When the tetragonal scandium zirconium silicide ScZrSi (1 0 0) surface (space group P4/nmm, tetragonal) (thickness t = 4.0 Å) is calculated with r2SCAN+rVV10, the surface energy is 1.7 J/m². We ran PET-OMat-S (machine-learned potential) on the tetragonal Rh-Sn compound RhSn4 (1 0 0) surface (space group P4/nbm, tetragonal) (thickness t = 12.6 Å) and found that its surface energy is 0.7 J/m². When the monoclinic Cl4F2Rb2V (1 1 0) surface (space group C2/m, monoclinic) (thickness t = 5.6 Å) is calculated with CHGNet 0.3.0+D3(BJ) (machine-learned potential), the surface energy is 0.1 J/m². When the triclinic Ga3InPSb3 (0 1 0) surface (space group P1, triclinic) (thickness t = 4.3 Å) is calculated with r2SCAN, the surface energy is 0.4 J/m². We ran r2SCAN on the cubic Pd-Ga compound PdGa (0 0 1) surface (space group P2_13, cubic) (thickness t = 9.8 Å) and found that its surface energy is 1.2 J/m². We ran SevenNet-0 (machine-learned potential) on the (110) surface of K2Pd3Se4 (space group Fmmm) (10.9 Å film) and found that its surface energy is 0.4 J/m². We ran LDA on the monoclinic rubidium mercury oxide Rb4Hg2O (0 1 0) surface (space group C2/m, monoclinic) (thickness t = 10.6 Å) (remark: doubtful: it includes the strain energy of another functional's geometry) and found that its surface energy is 0.3 J/m². When the orthorhombic titanium tungsten boride TiWB2 (1 1 0) surface (space group Amm2, orthorhombic) (thickness t = 6.6 Å) is calculated with PBEsol, the surface energy is 3.5 J/m². We ran r2SCAN on the (100) surface of Ta4W (space group I4/m) (7.3 Å film) and found that its surface energy is 3.2 J/m². When the (001) surface of KNaZnO2 (space group C2/c) (8.9 Å film) is calculated with PET-OMat-S (machine-learned potential), the surface energy is 0.4 J/m². We ran r2SCAN+D3(BJ)-ATM+SOC on the tetragonal Ag-Cu compound Ag9Cu (1 1 0) surface (space group P4/m, tetragonal) (thickness t = 18.0 Å) (remark: doubtful: it includes the strain energy of another functional's geometry) and found that its surface energy is 1.4 J/m². When the (10-11) surface of RhPt2Ga2 (space group P-3m1) (8.8 Å film) is calculated with HSE06 (remark: doubtful: it includes the strain energy of another functional's geometry), the surface energy is 1.6 J/m². When the (100) surface of FeBi2F8 (space group C2/m) (9.3 Å film) is calculated with CHGNet 0.3.0 (machine-learned potential), the surface energy is 0.6 J/m². When the (11-20) surface of Ba2PtNi (space group R3m) (4.3 Å film) is calculated with MACE-MPA-0 (machine-learned potential), the surface energy is 0.4 J/m². We ran r2SCAN+D3(BJ) on the (101) surface of Ca4PtAu (space group P4/mmm) (8.1 Å film) and found that its surface energy is 0.6 J/m². We ran HSEsol on the rhombohedral barium magnesium gold silicide Ba2MgAu6Si (11-20) surface (space group R-3m, rhombohedral) (thickness t = 10.1 Å) (remark: doubtful: it includes the strain energy of another functional's geometry) and found that its surface energy is 0.7 J/m². We ran LDA on the orthorhombic lanthanum yttrium phosphide LaY4P5 (1 0 0) surface (space group Immm, orthorhombic) (thickness t = 8.0 Å) (remark: doubtful: it includes the strain energy of another functional's geometry) and found that its surface energy is 1.5 J/m². When the monoclinic calcium copper silicide Ca3Cu4Si2 (0 1 0) surface (space group C2/m, monoclinic) (thickness t = 6.0 Å) is calculated with PET-OMat-S (machine-learned potential), the surface energy is 1.0 J/m². We ran HSE06 on the tetragonal Zr-Pd-Al compound ZrPd2Al5 (1 0 0) surface (space group I4/mmm, tetragonal) (thickness t = 8.2 Å) (remark: doubtful: it includes the strain energy of another functional's geometry) and found that its surface energy is 1.7 J/m². We ran WC on the trigonal Ag2La2SiSn (11-20) surface (space group P3m1, trigonal) (thickness t = 9.3 Å) (remark: doubtful: it includes the strain energy of another functional's geometry) and found that its surface energy is 1.1 J/m². When the tetragonal Mn-Al compound Mn2Al (1 1 0) surface (space group I4/mmm, tetragonal) (thickness t = 9.7 Å) is calculated with LDA (remark: doubtful: it includes the strain energy of another functional's geometry), the surface energy is 2.7 J/m². When the monoclinic niobium vanadium oxide NbVO5 (0 1 0) surface (space group P2_1/m, monoclinic) (thickness t = 3.7 Å) is calculated with r2SCAN, the surface energy is 0.6 J/m². We ran HSE06 on the (110) surface of MgMnAu2 (space group P4/mmm) (9.1 Å film) (remark: doubtful: it includes the strain energy of another functional's geometry) and found that its surface energy is 0.9 J/m². We ran HSE06 on the orthorhombic cesium palladium telluride Cs2PdTe2 (1 0 0) surface (space group Immm, orthorhombic) (thickness t = 4.1 Å) (remark: doubtful: it includes the strain energy of another functional's geometry) and found that its surface energy is 0.4 J/m².